Calculations on intermetallic CsBa2PtAg4 (R-3m) with r²SCAN yield a formation energy from the elements of -0.27 eV per atom.
With r2SCAN+rVV10, we obtain for a (10-11)-oriented surface of tantalum rhenium oxide (TaReO6) (R-3) (remark: may be polar) a surface energy σ of 1.24 J/m2.
Calculations on TaOF3 (Cmcm) with r2SCAN+rVV10 yield an energy of exfoliation of 27.9 meV/Å^2.
Calculations on potassium zirconium selenide (K2Zr3Se6) (C2/m) (spin polarisation off) with GGA-PBE yield a density of 4.48 g/cc, a cohesive energy Ec of 4.69 eV per atom and an electronic DOS g(EF) of 0.41 per eV per atom.
With r2SCAN+rVV10, we obtain for spinel CdIn2Se4 a density of 5.92 g/cc, a decomposition energy ΔEd (compound minus competing phases) of -21 meV/atom and a cohesive energy Ec of 3.20 eV per atom. As measured, CdIn2Se4 (P-42m) has a density of 5.54 g/cm³ (direct experimental density, not x-ray).
Calculations on CsSb2F7 (C2/c) with DD-r2SCANH with spin-orbit coupling yield a theoretical band gap Eg of 7.75 eV.
Calculations on interstitial H in SrZn2P2 (P-3m1) with the study of a defect (r2SCAN, against HSE06's band edges) yield a defect formation energy at mid-gap under the most favorable growth conditions of 1.65 eV.
With r2SCAN+rVV10, we obtain for zirconium tin boride (Zr3SnB) (Pm-3m) a magnetic moment of 0.00 Bohr magnetons per atom.
Calculations on the (100) surface of Li2BaPbS4 (I-42m) with HSE06, with the vacuum from r2SCAN+rVV10 yield a HSE06 ionisation potential (IP) of 7.01 eV and a depth of the HSE06 conduction band minimum below the vacuum level of 4.61 eV.
Calculations on lutetium nickel iodide (Lu2Ni2I) (P63/mmc) with r²SCAN yield a weighted surface energy of the Wulff shape of 0.59 J/m2, a percentage of total facet area from the dominant form in the equilibrium morphology of 62 %, a Wulff shape flatness of 3.47, a Wulff shape elongation of 1 and a sphericity of the Wulff shape of 0.73.
With r²SCAN, we obtain for CrB-type LaGa a maximum magnetic moment on an individual atom of 0.03 μ_B, a volume magnetization μ0M of 0.02 T and a spin polarization ratio at the Fermi energy (absolute value) of 42 %.
Calculations on Cd2Br3 (P-3m1) with r2SCAN+rVV10 yield a cell volume per atom of 32.0 Å3/atom.
Calculations on ScSbO4 (P2/c) with r²SCAN yield a formation energy from the elements of -2.56 eV per atom.
Calculations on intermetallic Mg3PtAu2In3 (P-62m) with r²SCAN yield a theoretical band gap Eg of 0.00 eV.
With r²SCAN, we obtain for the (1 1 -1) intermetallic Ba2Pd2In surface (C2/c) an electron work function of 2.53 eV.
Calculations on interstitial H in Rb2Li3GaO4 (Ibam) with the study of a defect in DD-RSH-CAM (on r2SCAN's structures) yield a DD-RSH-CAM donor level of Hi below the conduction band minimum of 1.69 eV, a DD-RSH-CAM acceptor transition level of the defect relative to the valence band maximum of 5.81 eV and a depth of the deepest CTL from the closest band edge (DD-RSH-CAM functional) of 1.69 eV.
Calculations on Mg MOF-74 with Ni on 1 of six sites and F on its rings with our DFT code (PBE-D3) yield a binding energy of PH3 of 98.7 kJ/mol, a binding energy of CO2 of 44.2 kJ/mol, a maximum cavity diameter of 11.2 Å and a PLD of 9.7 Å.
With VASP (PBE, rigid bands), we obtain for H/Si2/Br at −1.5% strain and a hole density of 2×10¹³ cm⁻² a Stark shift of the band gap of -38 meV, an applied gate voltage of -1.46 V and a capacitance-equivalent thickness t_CET of 1.67 nm.
Calculations on Sc2Ge2O7 (Fd-3m) with HSE yield a theoretical band gap Eg of 5.60 eV.
With GGA-PBE, we obtain for Lu3In5 (Cmcm) a theoretical band gap Eg of 0.00 eV.
Calculations on intermetallic SmNiBi2 (P4/nmm) with r²SCAN yield a density of 10.50 g/cc, a decomposition energy ΔEd (compound minus competing phases) of 43 meV/atom and an electronic DOS g(EF) of 0.60 per eV per atom.
Calculations on molybdenum aluminum boride (MoAlB4) (P-3m1) with r2SCAN, with faces that PET-OMat relaxed and DFT didn't yield a formation energy ΔEf of a 5 nm nanocrystal, based on slabs optimized with a machine-learning force field alone of -0.041 eV per atom.
With r2SCAN+rVV10, we obtain for the (0 0 1) BaCaSbH surface (P4/nmm) an ionization potential (IP) of 2.57 eV.
Calculations on SiC (polytype 4H, dopant B, dopant concentration 10^18.05/cm³, growth temp. 1800 °C, anion share 1) with our DFT code (r2SCAN) yield a log10 of the free hole concentration p in cm⁻³ of 17.45, an acceptor ionisation energy of 0.165 eV, a log₁₀ of the concentration of compensating charges in cm⁻³ of 12.51 and a supersaturation expressed as a chemical potential difference of -0.793 eV.
With r²SCAN, we obtain for Ni4Sb3Te3 (Pm) a cell volume per atom of 21.6 Å3/atom.
Calculations on perovskite NaMoO3 with r2SCAN+U yield a maximum magnetic moment on an individual atom of 0.40 μ_B, a volume magnetization μ0M of 0.00 T, a spin polarization ratio at the Fermi energy (absolute value) of 0.0 % and an energy advantage of parallel spin alignment over the best alternative arrangement of -9 meV per magnetic atom.
Calculations on La3Si2 (P4/mbm) with GGA-PBE yield a cell volume per atom of 28.0 Å3/atom.
With r2SCAN+rVV10, we obtain for Pb2Bi2O2S3 (C2/m) a cell volume per atom of 22.4 Å3/atom.
With BEEF-vdW, we obtain for tetragonal YNbO4 a theoretical Eg^dir of 4.02 eV. In experiments on YNbO4 (C2/c), the optical gap is 4.4 eV (luminescence excitation spectrum).
With r²SCAN, we obtain for ErOs3B2 (P6/mmm) a density of 15.93 g/cc, a decomposition energy ΔEd (compound minus competing phases) of 63 meV/atom and an electronic DOS g(EF) of 0.44 per eV per atom.
With r2SCAN, with faces that PET-OMat relaxed and DFT didn't, we obtain for UAsTe (P4/nmm) (face: (0 0 1)) a formation energy ΔEf of a 5 nm nanocrystal, based on slabs optimized with a machine-learning force field alone of -0.902 eV per atom.
With r2SCAN, with faces that a learned potential relaxed and DFT didn't, we obtain for sodium copper oxide (NaCuO2) (C2/m) a formation energy of a 5 nm nanoparticle from MLIP-relaxed slabs (no DFT relaxation) of -1.081 eV per atom.